Task: estimate the TM result for Ba3SrFe2O9 (P-3m1) (remark: doubtful).
Answer: directionally averaged hole effective mass (harmonic mean) 2.056 m_0

Task: estimate the DFT-LDA result for manganese fluorotitanate (Fm-3m).
Answer: directionally averaged hole effective mass (harmonic mean) 1.407 m_0 and largest on-site spin moment 4.403 μ_B

Q: What does DFT (PBEsol) give for SiGeS4 (I-4) (-3% biaxial strain in the (100) plane) (remark: doubtful)?
A: The directionally averaged hole effective mass (harmonic mean) is 0.957 m_0.

Task: estimate the r2SCAN meta-GGA result for CdPb4Te5 (I4/mmm) (remark: doubtful).
Answer: directionally averaged hole effective mass (harmonic mean) 0.170 m_0

Task: estimate the GLLB-SC result for H2Ca2O3 (P-3m1) (+1.6% uniaxial strain along [11-20]) (remark: doubtful).
Answer: directionally averaged hole effective mass (harmonic mean) 2.136 m_0

Task: estimate the r²SCAN+rVV10 result for Ge8H26Al2N4 (P-1).
Answer: directionally averaged hole effective mass (harmonic mean) 2.522 m_0

Task: estimate the r2SCAN meta-GGA result for wurtzite zinc telluride (-1.5% biaxial strain parallel to (11-20)).
Answer: directionally averaged hole effective mass (harmonic mean) 0.306 m_0, ΔE vs. the undeformed cell 4.056 meV per atom and ⟨σ_∥⟩ (tension positive) -1.482 GPa
In experiments on unstrained ZnTe (F-43m), the hole mass is 0.6 m_e (300 K).

Task: estimate the vdW-DF3-opt1 result for BaSn2Te3 (P-3m1) (P3m1 order with 33% unlike pairs).
Answer: directionally averaged hole effective mass (harmonic mean) 0.235 m_0